| Formula | Symmetry | Method | Computed SOC-corrected minimum direct gap [eV] |
|---|---|---|---|
| Rb2Te3 | Immm | r2SCAN+rVV10 | 0.82 |